the Bethe-Salpeter equation (on r2SCAN's bands) gives barium dibromide [P-3m1] a BSE-calculated electron–hole binding energy of the lowest-lying spin-singlet exciton of 0.702 eV and a ΔEST of 164.6 meV. the Bethe-Salpeter equation (on r2SCAN's bands) predicts that NaSH [R3m] (gap: HSE06) has a BSE-calculated electron–hole binding energy of the lowest-lying spin-singlet exciton of 0.579 eV, a splitting between the lowest singlet and the lowest bright exciton of 0.000 meV, an energy of the first non-dark singlet exciton relative to the lowest singlet of 0.000 meV, a total oscillator strength f_tot of the first bright exciton of 2.95 per nm³ and an oscillator strength of the first bright exciton along its strongest polarization direction of 4.4 per nm³. the Bethe-Salpeter equation (on r2SCAN's bands) predicts that caesium hexachlorogermanate [Fm-3m] has a BSE-calculated electron–hole binding energy of the lowest-lying spin-singlet exciton of 1.380 eV, a splitting between the lowest singlet and the lowest bright exciton of 569 meV, a total oscillator strength f_tot of the first bright exciton of 0.59 per nm³ and a ΔEST of 237.7 meV. the Bethe-Salpeter equation (on r2SCAN's bands) predicts that Cs3CdH4F [I4/mcm] has a BSE-calculated electron–hole binding energy of the lowest-lying spin-singlet exciton of 0.706 eV, a splitting between the lowest singlet and the lowest bright exciton of 0.000 meV, a total oscillator strength f_tot of the first bright exciton of 1.90 per nm³, an oscillator strength of the first bright exciton along its strongest polarization direction of 2.8 per nm³ and a ΔEST of 441.6 meV. the Bethe-Salpeter equation (on r2SCAN's bands) predicts that SrCaNCl [R3m] (gap: G0W0) has a BSE-calculated electron–hole binding energy of the lowest-lying spin-singlet exciton of 0.552 eV, an energy of the first bright exciton relative to the lowest singlet of 37 meV, an energy of the first non-dark singlet exciton relative to the lowest singlet of 37 meV, a total oscillator strength f_tot of the first bright exciton of 0.81 per nm³, an oscillator strength of the first bright exciton along its strongest polarization direction of 1.2 per nm³ and a ΔEST of 41.8 meV. the Bethe-Salpeter equation (on r2SCAN's bands) predicts that NaCdF3 [R3c] has a BSE-calculated electron–hole binding energy of the lowest-lying spin-singlet exciton of 1.314 eV, a splitting between the lowest singlet and the lowest bright exciton of 851 meV and a ΔEST of 158.0 meV. the Bethe-Salpeter equation (on r2SCAN's bands) predicts that InSnCl3 [Cmcm] has a BSE-calculated electron–hole binding energy of the lowest-lying spin-singlet exciton of 0.201 eV and an energy of the first non-dark singlet exciton relative to the lowest singlet of 0.000 meV. the Bethe-Salpeter equation (on r2SCAN's bands) gives CsCuSe [Cmcm] a BSE-calculated electron–hole binding energy of the lowest-lying spin-singlet exciton of 0.578 eV, a splitting between the lowest singlet and the lowest bright exciton of 337 meV, an energy of the first non-dark singlet exciton relative to the lowest singlet of 0.000 meV, a total oscillator strength f_tot of the first bright exciton of 0.87 per nm³, an oscillator strength of the first bright exciton along its strongest polarization direction of 2.6 per nm³ and a ΔEST of 27.5 meV. the Bethe-Salpeter equation (on r2SCAN's bands) predicts that K2TiGeSe4 [I-42m] has a BSE-calculated electron–hole binding energy of the lowest-lying spin-singlet exciton of 0.727 eV, a splitting between the lowest singlet and the lowest bright exciton of 125 meV, an energy of the first non-dark singlet exciton relative to the lowest singlet of 125 meV, a total oscillator strength f_tot of the first bright exciton of 2.80 per nm³, an oscillator strength of the first bright exciton along its strongest polarization direction of 8.4 per nm³ and a ΔEST of 109.6 meV. the Bethe-Salpeter equation (on r2SCAN's bands) gives antimonyl bromide [C2/m] a BSE-calculated electron–hole binding energy of the lowest-lying spin-singlet exciton of 0.291 eV and a splitting between the lowest singlet and the lowest bright exciton of 0.000 meV. the Bethe-Salpeter equation (on r2SCAN's bands) gives AlSbO4 [P-421m] a BSE-calculated electron–hole binding energy of the lowest-lying spin-singlet exciton of 0.325 eV. the Bethe-Salpeter equation (on r2SCAN's bands) gives Nb3SBr7 [P3m1] a BSE-calculated electron–hole binding energy of the lowest-lying spin-singlet exciton of 0.595 eV, an energy of the first non-dark singlet exciton relative to the lowest singlet of 0.000 meV and a ΔEST of 402.0 meV. the Bethe-Salpeter equation (on r2SCAN's bands) gives HgBrF [P-3m1] a BSE-calculated electron–hole binding energy of the lowest-lying spin-singlet exciton of 0.888 eV, a splitting between the lowest singlet and the lowest bright exciton of 0.000 meV, a total oscillator strength f_tot of the first bright exciton of 0.22 per nm³, an oscillator strength of the first bright exciton along its strongest polarization direction of 0.3 per nm³ and a ΔEST of 345.9 meV. the Bethe-Salpeter equation (on r2SCAN's bands) predicts that antifluorite sodium monoxide has a BSE-calculated electron–hole binding energy of the lowest-lying spin-singlet exciton of 0.657 eV, a splitting between the lowest singlet and the lowest bright exciton of 0.000 meV, a total oscillator strength f_tot of the first bright exciton of 3.95 per nm³, an oscillator strength of the first bright exciton along its strongest polarization direction of 4.0 per nm³ and a ΔEST of 99.8 meV. the Bethe-Salpeter equation (on r2SCAN's bands) predicts that mercuric tungstate [C2/c] has a BSE-calculated electron–hole binding energy of the lowest-lying spin-singlet exciton of 0.511 eV, a splitting between the lowest singlet and the lowest bright exciton of 156 meV, a total oscillator strength f_tot of the first bright exciton of 0.30 per nm³, an oscillator strength of the first bright exciton along its strongest polarization direction of 0.9 per nm³ and a ΔEST of 176.9 meV. the Bethe-Salpeter equation (on r2SCAN's bands) predicts that GaOF [Pnma] has a BSE-calculated electron–hole binding energy of the lowest-lying spin-singlet exciton of 0.572 eV, a splitting between the lowest singlet and the lowest bright exciton of 70 meV, a total oscillator strength f_tot of the first bright exciton of 0.53 per nm³ and a ΔEST of 116.6 meV. the Bethe-Salpeter equation (on r2SCAN's bands) predicts that AlIBr4 [C2] has a BSE-calculated electron–hole binding energy of the lowest-lying spin-singlet exciton of 1.800 eV, a splitting between the lowest singlet and the lowest bright exciton of 1304 meV, a total oscillator strength f_tot of the first bright exciton of 0.19 per nm³, an oscillator strength of the first bright exciton along its strongest polarization direction of 0.6 per nm³ and a ΔEST of 663.8 meV. the Bethe-Salpeter equation (on r2SCAN's bands) gives YSbBr6 [P312] a BSE-calculated electron–hole binding energy of the lowest-lying spin-singlet exciton of 0.577 eV, a splitting between the lowest singlet and the lowest bright exciton of 0.000 meV, a total oscillator strength f_tot of the first bright exciton of 5.73 per nm³, an oscillator strength of the first bright exciton along its strongest polarization direction of 8.6 per nm³ and a ΔEST of 766.7 meV. the Bethe-Salpeter equation (on r2SCAN's bands) predicts that delafossite AgScO2 [R-3m] has a BSE-calculated electron–hole binding energy of the lowest-lying spin-singlet exciton of 0.348 eV, a splitting between the lowest singlet and the lowest bright exciton of 0.000 meV, an energy of the first non-dark singlet exciton relative to the lowest singlet of 0.000 meV, a total oscillator strength f_tot of the first bright exciton of 10.36 per nm³, an oscillator strength of the first bright exciton along its strongest polarization direction of 15.5 per nm³ and a ΔEST of 82.5 meV. the Bethe-Salpeter equation (on r2SCAN's bands) predicts that huanzalaite (magnesium wolframate) has a BSE-calculated electron–hole binding energy of the lowest-lying spin-singlet exciton of 1.220 eV, a splitting between the lowest singlet and the lowest bright exciton of 154 meV, a total oscillator strength f_tot of the first bright exciton of 1.18 per nm³ and a ΔEST of 285.5 meV. the Bethe-Salpeter equation (on r2SCAN's bands) gives Li2ZnO2 [P4_2/nmc] a BSE-calculated electron–hole binding energy of the lowest-lying spin-singlet exciton of 0.496 eV, a splitting between the lowest singlet and the lowest bright exciton of 0.000 meV, a total oscillator strength f_tot of the first bright exciton of 2.46 per nm³ and a ΔEST of 107.2 meV. the Bethe-Salpeter equation (on r2SCAN's bands) predicts that KLi2(CO3)F [P6322] has a BSE-calculated electron–hole binding energy of the lowest-lying spin-singlet exciton of 3.457 eV, an energy of the first bright exciton relative to the lowest singlet of 1619 meV, a total oscillator strength f_tot of the first bright exciton of 0.15 per nm³, an oscillator strength of the first bright exciton along its strongest polarization direction of 0.2 per nm³ and a ΔEST of 316.9 meV. the Bethe-Salpeter equation (on r2SCAN's bands) predicts that BNH2 [Amm2] has a BSE-calculated electron–hole binding energy of the lowest-lying spin-singlet exciton of 1.637 eV, a splitting between the lowest singlet and the lowest bright exciton of 0.000 meV, a total oscillator strength f_tot of the first bright exciton of 9.53 per nm³, an oscillator strength of the first bright exciton along its strongest polarization direction of 28.6 per nm³ and a ΔEST of 214.3 meV. the Bethe-Salpeter equation (on r2SCAN's bands) gives elpasolite K2NaInF6 a BSE-calculated electron–hole binding energy of the lowest-lying spin-singlet exciton of 2.142 eV, an energy of the first bright exciton relative to the lowest singlet of 451 meV, a total oscillator strength f_tot of the first bright exciton of 6.48 per nm³, an oscillator strength of the first bright exciton along its strongest polarization direction of 6.5 per nm³ and a ΔEST of 565.9 meV. the Bethe-Salpeter equation (on r2SCAN's bands) predicts that Cs2HfSe3 [Cmcm] has a BSE-calculated electron–hole binding energy of the lowest-lying spin-singlet exciton of 0.564 eV, a splitting between the lowest singlet and the lowest bright exciton of 0.000 meV, a total oscillator strength f_tot of the first bright exciton of 1.01 per nm³, an oscillator strength of the first bright exciton along its strongest polarization direction of 3.0 per nm³ and a ΔEST of 75.8 meV. the Bethe-Salpeter equation (on r2SCAN's bands) predicts that AuAlBr4 [P-42c] has a BSE-calculated electron–hole binding energy of the lowest-lying spin-singlet exciton of 0.805 eV, a splitting between the lowest singlet and the lowest bright exciton of 0.000 meV, a total oscillator strength f_tot of the first bright exciton of 1.12 per nm³, an oscillator strength of the first bright exciton along its strongest polarization direction of 3.4 per nm³ and a ΔEST of 620.3 meV. the Bethe-Salpeter equation (on r2SCAN's bands) predicts that beta-lithium beryllium silicate (gap: G0W0) has a BSE-calculated electron–hole binding energy of the lowest-lying spin-singlet exciton of 1.160 eV, an energy of the first non-dark singlet exciton relative to the lowest singlet of 200 meV and a ΔEST of 220.8 meV. the Bethe-Salpeter equation (on r2SCAN's bands) predicts that Li2ZnSiO4 [Pc] has a BSE-calculated electron–hole binding energy of the lowest-lying spin-singlet exciton of 0.744 eV, a splitting between the lowest singlet and the lowest bright exciton of 114 meV, an energy of the first non-dark singlet exciton relative to the lowest singlet of 114 meV, a total oscillator strength f_tot of the first bright exciton of 0.21 per nm³, an oscillator strength of the first bright exciton along its strongest polarization direction of 0.6 per nm³ and a ΔEST of 245.1 meV. the Bethe-Salpeter equation (on r2SCAN's bands) gives α-LiAlO2 [R-3m] (gap: G0W0) a BSE-calculated electron–hole binding energy of the lowest-lying spin-singlet exciton of 0.779 eV, a splitting between the lowest singlet and the lowest bright exciton of 0.000 meV, a total oscillator strength f_tot of the first bright exciton of 11.27 per nm³ and a ΔEST of 277.7 meV. the Bethe-Salpeter equation (on r2SCAN's bands) predicts that KYO2 [Fd-3m] (gap: G0W0) has a BSE-calculated electron–hole binding energy of the lowest-lying spin-singlet exciton of 0.624 eV, a splitting between the lowest singlet and the lowest bright exciton of 277 meV, an energy of the first non-dark singlet exciton relative to the lowest singlet of 13 meV, a total oscillator strength f_tot of the first bright exciton of 3.12 per nm³, an oscillator strength of the first bright exciton along its strongest polarization direction of 3.1 per nm³ and a ΔEST of 40.8 meV. the Bethe-Salpeter equation (on r2SCAN's bands) predicts that Tl2ReNCl4 [P4mm] has a BSE-calculated electron–hole binding energy of the lowest-lying spin-singlet exciton of 1.095 eV and a ΔEST of 389.8 meV. the Bethe-Salpeter equation (on r2SCAN's bands) gives Ge2AsSeCl3 [Pm] a BSE-calculated electron–hole binding energy of the lowest-lying spin-singlet exciton of 0.632 eV, a splitting between the lowest singlet and the lowest bright exciton of 300 meV and a ΔEST of 359.2 meV.